First-principles data

compound	case	theory	sum of IAO charges on the outer-shell water molecules [e]
aqueous [Ce(HO2)(O2)(H2O)5]⁺	roughly capped square antiprismatic, singlet, ligand bound by 3 O and 1 OH, protonated at coordinated O; ligand, in any protonation state: peroxide	ωB97M-V/SMD//B3LYP-D4 with 12 explicit outer waters	0.32